non-crystalline SiO2 bearing 4.1 fluorine atoms per nm², etch step (*O)2SiF2 + H2O(g) → (*O)SiF2(OH) + *OH (H2O breaking the Si-O back bond), at the silicon atom that originally has 1.56 and 1.58 Å Si-F bonds and 1.60 and 1.61 Å Si-O bonds, losing the 1.61 Å bond, 1.45 nm² per cell by r2SCAN+rVV10 (remark: one patch of a glass that a learned potential made; one site of one small amorphous model; the surface is metastable, as it has a lower form; charges from the smooth valence density) -> atoms-in-molecules charge on the reacting silicon atom in the transition structure 3.27 e, atoms-in-molecules charge on the reacting hydrogen atom in the transition structure 0.68 e